{"formula": "interstitial C near the interface of amorphous SiO2 on amorphous InGaZnO4", "case": "1.4 Å into the amorphous InGaZnO4 from interface 2, bonded to 1 Ga + 2 O at charge +2, bonded to 2 O + 1 Zn at charge 0", "xc": "HSE06", "remark": "one site in one model; a metastable level; includes a wider rearrangement of the stack; the defect moves or rebonds away from this site; not converged with the cell's size; this method missed its lab check", "Fermi level above the amorphous InGaZnO4 VBM at which charge states +1 and 0 have equal formation energy [eV]": 1.44, "E_CBM(a-InGaZnO4) − ε(+1/0) [eV]": 1.19, "Fermi level above the amorphous SiO2 VBM at which charge states +1 and 0 have equal formation energy [eV]": 2.60, "E_CBM(a-SiO2) − ε(+1/0) [eV]": 4.87}